1. NaBC (P-6m2): PET-OMat-S (machine-learned potential) lowest ω_opt(Γ) (< 0 if imaginary) 212.6 cm⁻¹
2. SrMgAu2In2 (P-3m1): DFT (PBEsol) volume 23.6 Å³ per atom
3. AlBAs2 (P-4m2), under biaxial strain of +0.5% in the (001) plane: r2SCAN meta-GGA volume 18.3 Å³ per atom
4. Sr2Zn3Al5 (P-4m2): PET-MAD-S 1.6 (machine-learned potential) formation enthalpy -0.29 eV per atom
5. B2 MnPd (Pm-3m), +2% biaxial (110) strain at constant perpendicular cell length: mBEEF (remark: not the ground state; doubtful) average Fermi velocity 5.337 10⁵ m/s
6. HfNbCu2Si4 (P4mm): DFT (PBEsol) compression modulus 162 GPa
7. 3R-indium monoselenide: PBEsol+D3(BJ) theoretical Eg (direct) 0.296 eV; vs expt.: smallest direct gap = 1.35 eV (rhombohedral)
8. CaAg4Sb2 (R-3m): HSE06 hybrid DFT (remark: without LO-TO splitting) maximum zone-center phonon frequency (no LO-TO splitting) 168 cm⁻¹
9. VCdI4 (C2/m): r²SCAN+D3(BJ) length of lattice vector a 15.41 angstrom, unit-cell edge length b 4.163 angstrom, lattice constant c 7.265 angstrom, density ρ 5.409 g cm⁻³, average distance from each atom to its closest neighbor 2.882 angstrom, cell angle beta (conventional cell) 117.9 °
10. Cd2Be2SSe3 (Amm2): DFT (PBEsol) volume 21.2 Å³ per atom
11. scheelite-type lutetium orthovanadate: HSE06 hybrid DFT formation enthalpy -3.07 eV per atom
12. Rb2Ag2TiSe4 (C222): PET-MAD-S 1.6 (machine-learned potential) volume 29.0 Å³ per atom
13. AgGeTaO5 (C2/c): DFT (PBEsol) lowest ω_opt(Γ) (< 0 if imaginary) -42.66 cm⁻¹, mean high-frequency relative permittivity 4.820, mean long-wavelength refractive index 2.195
14. V2MoFe (Fm-3m), in the V2CrFe lattice: SevenNet-0 (machine-learned potential) lowest ω_opt(Γ) (< 0 if imaginary) 157.8 cm⁻¹
15. W3IrPt2 (P4/mmm): OFR2 volume 15.1 Å³ per atom
16. Ni2CuIn (Pmmm): DFT (PBEsol) compression modulus 164 GPa
17. NaSc2BiO6 (R3), pressure: 16 GPa: DFT (PBEsol) lowest ω_opt(Γ) (< 0 if imaginary) 163.8 cm⁻¹
18. InAu2Sb (R-3m), +1.6% uniaxial strain along [1-100]: r2SCAN meta-GGA lowest ω_opt(Γ) (< 0 if imaginary) 78.87 cm⁻¹
19. YPdP (P6_3/mmc): DFT (PBEsol) (remark: doubtful) electronic DOS in a window of about ±0.2 eV centered on the Fermi energy 0.374 states/eV per atom
20. B3 beryllium sulfide, +2% biaxial (111) strain at constant perpendicular cell length: DFT (PBEsol) theoretical Eg (direct) 5.261 eV
21. Ga2Se2S (Cm): r2SCAN meta-GGA average electron effective mass 0.28 m_0
22. In2GaPSb2 (I-4m2): PET-OMAD-S (machine-learned potential) Hill-averaged shear modulus GH 24.64 GPa, E_VRH 63.50 GPa, c11 89.42 GPa, c12 21.64 GPa, c13 39.17 GPa, c33 72.04 GPa
23. ZrMo2N3 (R32): DFT (PBEsol) c33 601.9 GPa, c44 126.9 GPa, polycrystalline Poisson's ratio ν (Hill average) 0.296, polycrystalline P-wave velocity 7.884 km s⁻¹, polycrystalline shear wave velocity 4.243 km s⁻¹, θD from the mean sound velocity 646.6 K
24. GaBiS4 (Cmmm): DFT-LDA lowest ω_opt(Γ) (< 0 if imaginary) -108.2 cm⁻¹
25. Cd5S2Se3 (R3m): TASK theoretical Eg 2.03 eV
26. ZrSnC2 (P3m1): DFT (PBEsol) lowest ω_opt(Γ) (< 0 if imaginary) 107.8 cm⁻¹, mean high-frequency relative permittivity 12.33, mean long-wavelength refractive index 3.511
27. Sr2Ni2Si5Ge (Amm2): DFT-LDA (remark: doubtful: it includes the strain energy of another functional's geometry) formation enthalpy -0.55 eV per atom
28. Mg2AuAg (I-4m2): LAK electronic DOS in a window of about ±0.2 eV centered on the Fermi energy 0.196 states/eV per atom, average Fermi velocity 11.37 10⁵ m/s, E − E(Fm-3m) 57.62 meV atom⁻¹
29. BaCaIr2Ge6 (Amm2), pressure: 6 GPa: r2SCAN meta-GGA length of lattice vector a 6.242 angstrom, unit-cell edge length b 6.218 angstrom, lattice constant c 9.938 angstrom, density ρ 8.589 g cm⁻³, average distance from each atom to its closest neighbor 2.574 angstrom, minimum first-shell coordination distance d_min of Ca 3.227 angstrom
30. CuAl3P2Se2 (P-4m2): r2SCAN meta-GGA (remark: doubtful) mean high-frequency relative permittivity 7.157, mean long-wavelength refractive index 2.675
31. HgPb2I2Cl2 (Cm): r2SCAN meta-GGA (remark: doubtful: the cell and its end members may not have kept one structure) formation energy referenced to the C2/m phases of HgPb2Cl4 and HgPb2I4 2.455 meV atom⁻¹
32. calcium triphosphide (C2/m), in the BaP3 lattice: DFT (PBEsol) lowest ω_opt(Γ) (< 0 if imaginary) 38.45 cm⁻¹